{"formula": "MgNbRh₂", "sg": "No. 123", "xc": "GGA-PBEsol", "lowest optical phonon frequency at Γ (imaginary shown as negative) [1/cm]": 114.5}
{"formula": "GdAlTe₂", "sg": "No. 1", "xc": "HSE", "highest spin moment of any atom [Bohr magnetons]": 6.901}